[HISS] C-site B complexed with H in the vicinity of the interface between SiO₂ and basal-plane 4H-SiC, distance from interface 1 6.4 Å, within 4H-SiC, (0001) Si-face in contact with SiO₂ (remark: one site in one model; one charge is only metastable; the same calculation in HSE06 missed its lab check): trap energy ET − EV for the 0/-1 transition, with EV of 4H-SiC = 3.98 eV